Calculated properties

compound; space group; system; method; result
Ge2O8SiW; Immm; (001) biaxial strain, ε = -1.2%; DFT (PBE); "longest O bond length in the first coordination shell 2.011 Å; strain perpendicular to the (001) plane 0.402 %"
AgGaO4Zn2; P2/m; external pressure of 6 GPa; DFT (PBEsol); "longest O bond length in the first coordination shell 2.222 Å; volumetric change -3.650 %"
N2OSi2; Cmc21; (001) biaxial strain, ε = +2%; DFT (PBEsol); "longest O bond length in the first coordination shell 1.647 Å; strain perpendicular to the (001) plane -0.684 %"
GaNbO4; Cmmm; (001) biaxial strain, ε = +0.5%; DFT (PBE); "longest O bond length in the first coordination shell 2.115 Å; strain perpendicular to the (001) plane -0.249 %"
TaNbO5; Pmc21; -; DFT (PBEsol); longest O bond length in the first coordination shell 2.103 Å
Pb2HfSnO6; Pmm2; +2.4% biaxial strain in the (001) plane; DFT (PBEsol); "longest O bond length in the first coordination shell 2.109 Å; strain perpendicular to the (001) plane -1.578 %"
CuGaO2; Cmc21; external pressure of 10 GPa; DFT (PBEsol); "longest O bond length in the first coordination shell 2.045 Å; volumetric change -6.381 %"
ordered Ge0.25Si0.75O2; C2/m; (001) biaxial strain, ε = -1.6%; DFT (PBEsol); "longest O bond length in the first coordination shell 1.901 Å; strain perpendicular to the (001) plane 1.592 %"